Simulation summary

Calculations on the (100) surface of monoclinic Ca₂Li₃PN₄ (P2₁/m) with r2SCAN yield a surface energy of 1.15 J/m². With r2SCAN, we obtain for the (100) surface of La2Pt5Bi3 (Ibam) a surface energy of 0.64 J/m². Calculations on the (001) surface of MoIrPd (P2/m) with r2SCAN yield a surface energy of 1.35 J/m². With r²SCAN+rVV10, we obtain for the (0001) surface of rhombohedral Ti₄Hf₁₅C₁₆As₄ (R3̄m) a surface energy of 0.21 J/m². Calculations on the (120) surface of orthorhombic La-Rh-In compound La₁₁Rh₄In₉ (Cmmm) with r2SCAN yield a surface energy of 0.90 J/m². Calculations on the (101̄0) surface of trigonal Ti₆O₂N (P3̄1m) with r2SCAN yield a surface energy of 2.12 J/m². Calculations on the (201) surface of SnWO4 (P213) with r2SCAN yield a surface energy of 0.26 J/m². With r²SCAN+rVV10, we obtain for the (100) surface of triclinic Al₁₆Zn₈Li₁₆Se₃₇S₂ (P1) a surface energy of 0.67 J/m². With r2SCAN, we obtain for the (100) surface of orthorhombic lithium calcium nitride (LiCaN) (Pnma) a surface energy of 0.91 J/m². With r2SCAN, we obtain for the (212) surface of CoNi2PtSi8 (P4/mmm) (no spin) a surface energy of 1.33 J/m². With r2SCAN, we obtain for the (110) surface of triclinic TcHfY₆Si₈O₂₈ (P1) a surface energy of 1.20 J/m². Calculations on the (112) surface of tetragonal thorium zirconium antimonide (ThZrSb) (P4/nmm) with r2SCAN yield a surface energy of 1.34 J/m².